Computed values

1. AlU₃O₆(OH)₆ (R3̄, rhombohedral): r²SCAN+U volume 12 Å³ per atom
2. LiSrH₃ (P3̄m1, trigonal): DFT-r2SCAN net moment 0.0 μB per atom
3. Co₂BeSi (Fm3̄m, cubic): DFT-PBEsol energy of formation -0.7 eV per atom
4. ScHfFe₃Ga (P3̄m1, trigonal): DFT-r2SCAN density 8.55 g/cm³, energy above competing phases 31 meV/atom, cohesive energy 4.86 eV/atom, states at Fermi level 0.39 per eV per atom